We ran PBEsol on HSE06 geometries on the zirconium-indium pair (ZrHf–InHf) in baddeleyite-type HfO2 (charge +1, spin 1, about C1 symmetry, nucleus: O with 1 Zr at 2.04 Å and 2 Hf at 2.08 to 2.16 Å, 2.67 Å from the atom with the most spin) and found that its isotropic ¹⁷O hyperfine coupling a is -3.61 MHz, its axial ¹⁷O hyperfine coupling b (A∥ = a + 2b) is -8.52 MHz, its quadrupole coupling eQVzz/h of ¹⁷O is -1.70 MHz and its net spin on the atom (in its Voronoi cell) is 0.109 electrons.